DFT results

* SrYF5 (space group C2/c): BLYP (remark: doubtful: it includes the strain energy of another functional's geometry) E_form -4.3 eV/atom
* Zr3TiO8 (space group P-43m), +1.2% biaxial strain in the (001) plane: MACE-MPA-0 (machine-learned potential) mean atomic volume 12 A^3/atom
* RhCu2Al4 (space group Cmmm): PBEsol density of states within about 0.2 eV of the Fermi energy 0.243 states/eV per atom
* C16H8F6O6S2 (space group P-1), at 1 GPa: r2SCAN+D3(BJ) (remark: doubtful) reciprocal of the direction-averaged inverse hole effective mass 2.292 m0
* Ti4Mn3Fe (space group P4/mmm), +1% biaxial strain in the (100) plane: r2SCAN-L density of states within about 0.2 eV of the Fermi energy 1.002 states/eV per atom
* C6H6BFO2 (space group P21/c): HSE06+D3 shortest bond length from F to its first coordination sphere 1.356 angstrom, longest F bond length in the first coordination shell 1.356 angstrom
* PdNi3 (space group C2/m), spins ferromagnetic: HSE06 calculated band gap 0.0 eV
* chalcopyrite CuAlS2 (space group I-42d), +6.75% shear strain between [100] and [001]: r2SCAN (remark: doubtful) electron band mass 0.53 m0 [experiment: unstrained CuAlS2 (I-42d): electron mass = 0.12 m_e (single crystal, exciton reflectivity analysis)]
* Pb5Se5S (space group C2/m): WC density of states within about 0.4 eV of the Fermi energy 0.597 states/eV per atom
* MgZn3Se4 (space group P-4m2), on the lattice of CdZn3Se4: SCAN+rVV10 calculated band gap 2.0 eV
* CrMn3 (space group Pm-3m): MEAM (force field) (remark: without LO-TO splitting) highest optical phonon frequency at Γ 187 1/cm
* ZrTiTe4 (space group P2/m), -2% uniaxial strain along [001]: v2-sregTM (remark: doubtful) density of states within about 0.2 eV of the Fermi energy 0.334 states/eV per atom
* PdTe5 (space group Cmmm): PBEsol calculated band gap 0.0 eV
* Sn2HfF8 (space group C2/m), +1.5% biaxial strain in the (001) plane: rev-vdW-DF2 out-of-plane strain normal to (001) -2.258 %
* MgFeIr (space group Imma), spins 90° spiral: LDA calculated band gap 0.0 eV
* Ir8Si (space group I4/mmm): PBEsol (remark: without LO-TO splitting) highest optical phonon frequency at Γ 238 1/cm
* V2Pt2S6TeSe (space group P1), no spin: PBEsol density of states within about 0.4 eV of the Fermi energy 0.517 states/eV per atom
* V2NbGa2 (space group P4/mbm): PET-OMat-S (machine-learned potential) mean atomic volume 15 A^3/atom
* BeMg3TeS3 (space group Amm2): r2SCAN calculated direct band gap 2.659 eV
* BaFeNiP2O8 (space group R3): OFR2 density of states within about 0.4 eV of the Fermi energy 0.374 states/eV per atom, spin polarization near the Fermi level -100 %, highest spin moment of any atom 3.617 Bohr magnetons
* Ba3PSb (space group Pmmn): DD-r2SCANH calculated direct band gap 1.286 eV, median optical transition energy 3.758 eV
* Ga7P2Bi4Sb (space group R3m): PET-OMAD-S (machine-learned potential) bulk modulus B0 48 GPa
* CsMnSb (space group P4/nmm), on the lattice of RbMnSb: evGW@r2SCAN calculated band gap 0.9 eV
* Co3Pt4Cu5 (space group P3m1), -1.5% uniaxial strain along [11-20]: HISS magnetic moment 0.5 Bohr magnetons per atom